DFT results

At the r2SCAN level, magnesium diboride on top of indium phosphide (100) shows an interface energy of 0.93 J/m².